| Formula | Case | Theory | Remark | Gibbs free energy increase at 25 °C between the two points that define the ωB97M-V barrier [kJ/mol] |
|---|---|---|---|---|
| reaction in water in which HO2⁻ retains its O–O bond while cleaving the Si–O bond of a Si(OSiH3)2(OH)-OH cluster used to model SiO2 | 3 added explicit waters, c(etchant) = 1 mol/L, along the associative path | B3LYP-D4/C-PCM | this method missed its lab check | 81.1 |
| the aqueous cleavage of the Si-Si bond of SiHF-Si on an edge of a ten-atom cage cut from silicon and capped with H, as on a (100) face (a cluster model of silicon) by water (helped by NH3) | 3 further explicit waters, etchant at 1 mol/L, associative path | B3LYP-D4/C-PCM | this method missed its lab check | 40.9 |
| aqueous-phase hydrolysis of the Al-N linkage by H3O⁺ in the AlCl2(H2O)-NHAl(OH)2(H2O) cluster representing AlN | hydrolysis in 1 M etchant with 3 extra explicit solvent waters | B3LYP-D4/C-PCM | this method missed its lab check; the metal has fewer neighbors than in many solids, so may react far more easily than its film; the metal may hold too few waters; ωB97M-V's barriers on metals are below measured ones; forms with a further bridge, which can be much lower, were left out | 60.9 |
| Si-Ge bond oxidation by H2O2 + F⁻ (aqueous, SiGe cluster model Si(OH)3-GeH3) | 3 extra waters included explicitly, relative to the preassociated etchant at 1 M, multistep oxidation path | B3LYP-D4/C-PCM | this method missed its lab check; ωB97M-V's barriers for Ge and SiGe are far above those from measured etch rates | 39.3 |
| oxidation by aqueous ClO⁻ of the Ge–Ge bond in germanium modeled as a Ge(GeH3)2(OH)–GeH3 cluster | microsolvated by 3 additional waters, 1 mol/L etchant, concerted oxidation | B3LYP-D4/C-PCM | this method missed its lab check; only the oxidant's O transfer was searched, and its Cl transfer may be much faster; ωB97M-V's barriers for Ge and SiGe are far above those from measured etch rates | 80.5 |
| reaction of aqueous H3PO4 with the B(NH2)2–NHB(NH2)2 cluster (BN model) breaking the B–N bond | 3 added explicit waters, c(etchant) = 1 mol/L, along the associative path | B3LYP-D4/C-PCM | this method missed its lab check; probably overstates the barrier, as another protonated group would leave first | 55.9 |
| the aqueous cleavage of the Si-Si bond of Si(OH)2-Si on an edge of a ten-atom cage cut from silicon and capped with H, as on a (100) face (a cluster model of silicon) by HF2⁻ with NH4⁺ | 3 further explicit waters, etchant at 1 mol/L, its parts already together, associative path | B3LYP-D4/C-PCM | this method missed its lab check | 60.7 |
| the aqueous cleavage of the Si-Ge bond of SiH2(GeH3)-GeH3 (a cluster model of SiGe) by OH⁻ | 1 further explicit water, etchant at 1 mol/L, associative path | B3LYP-D4/C-PCM | this method missed its lab check; with so few waters the barrier may be far off; ωB97M-V's barriers for Ge and SiGe are far above those from measured etch rates | 45.4 |
| Sn-N bond-breaking reaction in wet etching of an oxidized tin nitride surface (modeled as the cluster Sn(OH)3-NHSn(OH)3) by aqueous HF2⁻ | 3 additional explicit water molecules, 1 M etchant, pathway in which the metal first binds the incoming group | B3LYP-D4/C-PCM | this method missed its lab check; the metal has fewer neighbors than in many solids, so may react far more easily than its film; the metal may hold too few waters; ωB97M-V's barriers on metals are below measured ones; forms with a further bridge, which can be much lower, were left out | 77.1 |
| the aqueous cleavage of the Si-N bond of SiF3-NHSiH3 (a cluster model of silicon nitride) by HF | no further explicit waters, etchant at 1 mol/L, associative path | B3LYP-D4/C-PCM | this method missed its lab check; ωB97M-V's Si-N barriers are far below those from measured etch rates | 79.9 |
| aq. H2O2 oxidation of Al(OH)2(H2O)-PH2 (Al-P bond, AlP cluster model) | 3 additional explicit water molecules, 1 M etchant, stepwise oxidation | B3LYP-D4/C-PCM | this method missed its lab check; B3LYP-D4 and ωB97M-V disagree, so the saddle may be misplaced; the metal has fewer neighbors than in many solids, so may react far more easily than its film; the metal may hold too few waters; ωB97M-V's barriers on metals are below measured ones | 47.0 |
| Hf–O bond cleavage in Hf(OH)F2-OHf(OH)3 (a cluster model of HfO2) by HCl in aqueous solution | 3 more waters included explicitly, 1 mol dm⁻³ etchant with its components already associated, metal first takes up the new ligand | B3LYP-D4/C-PCM | this method missed its lab check; the metal has fewer neighbors than in many solids, so may react far more easily than its film; the metal may hold too few waters; ωB97M-V's barriers on metals are below measured ones; forms with a further bridge, which can be much lower, were left out | 58.3 |
| reaction in water of the H2F3⁻ anion with the silicon nitride model compound SiH(OH)2-NHSiH3 to break the Si–N bond | 3 added explicit waters, c(etchant) = 1 mol/L, along the associative path | B3LYP-D4/C-PCM | this method missed its lab check; ωB97M-V's Si-N barriers are far below those from measured etch rates | 44.5 |
| breaking of the Hf-O bond in a cluster model of HfO2, Hf(OH)3-OHf(OH)3, on reaction with H2PO4⁻ in the aqueous phase | 3 additional explicit water molecules, 1 M etchant, pathway in which the metal first binds the incoming group | B3LYP-D4/C-PCM | this method missed its lab check; the metal has fewer neighbors than in many solids, so may react far more easily than its film; the metal may hold too few waters; ωB97M-V's barriers on metals are below measured ones; forms with a further bridge, which can be much lower, were left out | 34.7 |
| breaking of the Si-O bond in a cluster model of SiO2, Si(OSiH3)(OH)2-OSiH3, on reaction with HF2⁻ in the aqueous phase | 6 added explicit waters, c(etchant) = 1 mol/L, along the associative path | B3LYP-D4/C-PCM | this method missed its lab check | 48.8 |
| the aqueous cleavage of the Ge-Ge bond of Ge(GeH3)2(OH)-GeH3 (a cluster model of germanium) by water (helped by H3PO4) | 3 further explicit waters, etchant at 1 mol/L, direct path with no adduct | B3LYP-D4/C-PCM | this method missed its lab check; ωB97M-V's barriers for Ge and SiGe are far above those from measured etch rates | 144.4 |
| hydrolytic cleavage of the germanium–oxygen bond of the SiGe model compound GeH(SiH3)2-OH by H2O in an aqueous medium | neat H₂O, associative path, 3 added explicit H₂O | B3LYP-D4/C-PCM | this method missed its lab check | 93.7 |
| HO2⁻ cleavage of the Si–N bond in Si(OH)2F–NHSiH3 (Si3N4 cluster model) in aqueous solution, without O–O bond scission | 3 added explicit waters, c(etchant) = 1 mol/L, along the associative path | B3LYP-D4/C-PCM | this method missed its lab check; ωB97M-V's Si-N barriers are far below those from measured etch rates | 50.6 |
| the aqueous cleavage of the Si-Si bond of SiH2(OH)-SiH3 (a cluster model of silicon) by F⁻ with NH4⁺ | 3 further explicit waters, etchant at 1 mol/L, its parts already together, associative path | B3LYP-D4/C-PCM | this method missed its lab check | 78.2 |
| aqueous-phase oxidation of Si(OH)F-Si at its Si-Si bond (edge site, H-passivated Si10 cluster, (100) model) by H2O2 with HCl | 3 extra waters included explicitly, relative to the preassociated etchant at 1 M, multistep oxidation path | B3LYP-D4/C-PCM | this method missed its lab check | 65.1 |
| Sn–O bond cleavage in SnF3-OSn(OH)3 (a cluster model of SnO2) by HCl in aqueous solution | 3 more waters included explicitly, 1 mol dm⁻³ etchant with its components already associated, metal first takes up the new ligand | B3LYP-D4/C-PCM | this method missed its lab check; the metal has fewer neighbors than in many solids, so may react far more easily than its film; the metal may hold too few waters; ωB97M-V's barriers on metals are below measured ones; forms with a further bridge, which can be much lower, were left out | 67.6 |
| H3PO4-mediated Si–N bond cleavage in the SiF3-N(SiH3)2 cluster model of SiN_x in water | 4 added explicit waters, c(etchant) = 1 mol/L, along the associative path | B3LYP-D4/C-PCM | this method missed its lab check; ωB97M-V's Si-N barriers are far below those from measured etch rates | 25.2 |
| Ge–Si bond cleavage in GeH(SiH3)2-SiH3 (SiGe cluster model) by HF2⁻ and NH4⁺ in aqueous solution | direct mechanism with no adduct intermediate, 3 additional explicit waters, preformed etchant complex at 1 mol/L | B3LYP-D4/C-PCM | this method missed its lab check; ωB97M-V's barriers for Ge and SiGe are far above those from measured etch rates | 183.9 |
| the aqueous cleavage of the Si-C bond of Si(OH)F2-CH2SiH3 (a cluster model of SiC or SiCO) by OH⁻ with N(CH3)4⁺ | 3 further explicit waters, etchant at 1 mol/L, its parts already together, associative path | B3LYP-D4/C-PCM | this method missed its lab check | 136.3 |
| aqueous cleavage of the Ti-N bond of Ti(OOH)(OH)2-NHTi(OH)3 (a cluster model of titanium nitride in peroxide) by HCl | 3 more waters included explicitly, 1 mol dm⁻³ etchant with its components already associated, metal first takes up the new ligand | B3LYP-D4/C-PCM | this method missed its lab check; rough, as its top isn't a saddle; the metal has fewer neighbors than in many solids, so may react far more easily than its film; the metal may hold too few waters; ωB97M-V's barriers on metals are below measured ones; forms with a further bridge, which can be much lower, were left out | 42.9 |
| Ge–H bond of the SiGe model cluster Ge(SiH3)3–H oxidized by aqueous H2O2 in the presence of HCl | microsolvated by 3 additional waters, 1 M etchant with its components preassociated, oxidation in a single step | B3LYP-D4/C-PCM | this method missed its lab check; ωB97M-V's barriers for Ge and SiGe are far above those from measured etch rates | 101.5 |
| aqueous-phase hydrolysis of the Ge-O linkage by H3O⁺ in the GeH(SiH3)2-OH cluster representing SiGe | 3 added explicit waters, c(etchant) = 1 mol/L, along the associative path | B3LYP-D4/C-PCM | this method missed its lab check | 24.0 |
| the aqueous cleavage of the Ga-O bond of GaF2(H2O)-OGa(OH)2(H2O) (a cluster model of Ga2O3) by acid hydrolysis with H3O⁺ | 3 further explicit waters, etchant at 1 mol/L, hydrolysis | B3LYP-D4/C-PCM | this method missed its lab check; the metal has fewer neighbors than in many solids, so may react far more easily than its film; the metal may hold too few waters; ωB97M-V's barriers on metals are below measured ones; forms with a further bridge, which can be much lower, were left out | 41.9 |
| aqueous-phase Si–Cl bond cleavage by H2O in a Si(SiH3)3–Cl cluster representing silicon after halogen etching | 6 additional explicit water molecules, pure water, direct pathway without an adduct | B3LYP-D4/C-PCM | this method missed its lab check | 42.4 |
| aqueous cleavage of the Si-O bond of Si(OH)3-OPO(OH)2 (a cluster model of phosphosilicate glass) by HF with HCl | 3 additional explicit water molecules, 1 M preassociated etchant, associative pathway | B3LYP-D4/C-PCM | this method missed its lab check | 51.1 |
| aqueous-phase hydrolysis of the Ga-O linkage by H3O⁺ in the Ga(OH)2(H2O)-OGa(OH)2(H2O) cluster representing Ga2O3 | hydrolysis in 1 M etchant with 3 extra explicit solvent waters | B3LYP-D4/C-PCM | this method missed its lab check; the metal has fewer neighbors than in many solids, so may react far more easily than its film; the metal may hold too few waters; ωB97M-V's barriers on metals are below measured ones; forms with a further bridge, which can be much lower, were left out | 31.5 |
| Al-N bond breaking by HF(aq) plus H3O⁺(aq) in AlN modeled as an AlCl2(H2O)-NHAl(OH)2(H2O) cluster | 3 more waters included explicitly, 1 mol dm⁻³ etchant with its components already associated, metal first takes up the new ligand | B3LYP-D4/C-PCM | this method missed its lab check; the metal has fewer neighbors than in many solids, so may react far more easily than its film; the metal may hold too few waters; ωB97M-V's barriers on metals are below measured ones; forms with a further bridge, which can be much lower, were left out | 42.8 |